Computed values

* bare (110) face of GaAs, surface As atom (bonded to Ga, and to F and Cl of the adsorbate; 2.0 Å above the adsorbate-free surface's top heavy atom) beside reacted ClF3 (split into Cl (on As), F (on As) and 2 × F (on Ga)), at a coverage of 0.74/nm²: r2SCAN ΔSCF on r2SCAN+rVV10 geometries (remark: its lab check passed, but had no case like this; its calibration, in a metal, may not carry over; other products may be lower) core-level As 3d5/2 binding energy (from the vacuum level of the adsorbate-free surface, calibrated to one measured line) 47.86 eV